DFT results

Compound; Space group; Case; Functional; Result
Ge2S3Te; -; 2D sheet, both in-plane lattice constants changed by +1.6%; LDA; near-Fermi-level density of states (DOS, window half-width ≈ 0.2 eV) 0.243 states/eV per atom
NbCu8; I4/mmm, No. 139; fixed NbRh8 cell; GGA-PBEsol; near-Fermi-level density of states (DOS, window half-width ≈ 0.2 eV) 0.717 states/eV per atom
HfAu5Zn4; P4/mmm; +1% biaxial strain in the (001) plane; r²SCAN; "near-Fermi-level density of states (DOS, window half-width ≈ 0.2 eV) 0.371 states/eV per atom; half-trace of the in-plane stress tensor (compression negative) 0.792 GPa"
HfZr2PtAu2Al3; Amm2, No. 38; (001) biaxial strain, ε = -3%; optB88-vdW; "near-Fermi-level density of states (DOS, window half-width ≈ 0.2 eV) 0.378 states/eV per atom; E(ε) − E(0) 25.33 meV/atom; half-trace of the in-plane stress tensor (compression negative) -7.450 GPa"